Simulation summary

Ti2PBr (P-6m2) ((0001) biaxial strain, ε = +2%) was studied in PET-OMAD-S (machine-learned potential), where its cell volume per atom equals 16.6 Å^3/atom.